Calculated properties

Calculations on LaAlS3 (space group Pm-3m) with DFT-r2SCAN yield a density ρ of 4.301 g/cm^3, an avg. NN distance rNN of 2.523 Å, an a of 4.660 Å and an average distance from the S site to its 2 nearest neighbors of 2.330 Å.

Calculations on Cs2NaNF6 (space group Fm-3m) with rev-vdW-DF2 (remark: doubtful) yield a reciprocal of the direction-averaged inverse hole effective mass of 6.771 mₑ.

With DFT-HSE06, we obtain for Sn4S6SeTe (space group R3m) a computed bandgap energy of 1.08 eV.

With DFT-PBEsol, we obtain for VAl12 (space group Im-3) an atomic volume of 16.4 Å3/atom.

With DFT-HSE06, we obtain for In3BN2P2 (space group P3m1) (-3.6% biaxial strain in the (0001) plane, other dimensions held) a computed bandgap energy of 0.00 eV.

With DFT-PBEsol, we obtain for SrCaIrPtSn4 (space group Amm2) (+1% (001) biaxial strain) a computed bandgap energy of 0.00 eV.

With PBEsol+DMFT, we obtain for CrMoN2 (space group P4/mmm) (under an applied pressure of 9 GPa) a maximum dynamically screened moment of a d shell in the paramagnetic state of 2.067 μ_B and a maximum equal-time d-shell moment of 2.623 μ_B.

Calculations on Ba2SrHgO4 (space group P2/m) with DFT-r2SCAN yield an electron effective mass m* of 0.39 mₑ.

Calculations on Ni2Ag6In (space group Immm) with DFT-HSE06 yield a DOS within ~0.2 eV of EF of 0.267 states/eV per atom.

Calculations on Ba2IrZnO6 (space group Fm-3m) with WC yield a net magnetic moment μ of 0.24 μB per atom.

Calculations on Zr4Pt4SnGeSi2 (space group Pm) ([001] axis strained uniaxially by +2.4%) with DFT-r2SCAN yield a reciprocal of the direction-averaged inverse hole effective mass of 0.428 mₑ, an E_strain of 6.449 meV/atom and a σ (uniaxial, tension positive) of 4.319 GPa.

With HISS, we obtain for C6H6N4O2 (space group P-1) (+3% (001) biaxial strain) (remark: doubtful) a reciprocal of the direction-averaged inverse hole effective mass of 4.579 mₑ.

Calculations on Y4Cu4Se3STe4 (space group Pm) with DFT-HSE06 yield an average distance from the Cu site to its 7 nearest neighbors of 2.777 Å.

Calculations on MgGa6Al (space group P4/mmm) (under an applied pressure of 10 GPa) with LDA (VWN)+SOC yield a DOS within ~0.2 eV of EF of 0.346 states/eV per atom.

Calculations on Pb2H3Cl (space group P-3m1) with DFT-PBEsol (remark: doubtful: the cell is unstable against strain in DFT) yield a stiffness matrix element C11 of 52.89 GPa, a stiffness matrix element C12 of 54.84 GPa, a stiffness matrix element C13 of 23.20 GPa, a stiffness matrix element C33 of 74.66 GPa and a stiffness matrix element C44 of 20.89 GPa.

Calculations on CoFe8Ni3 (space group P2/m) with HSEsol yield a DOS within ~0.4 eV of EF of 0.222 states/eV per atom, a spin polarization near the Fermi level of 3.89 % and a largest local magnetic moment (spin contribution) of 3.326 μ_B.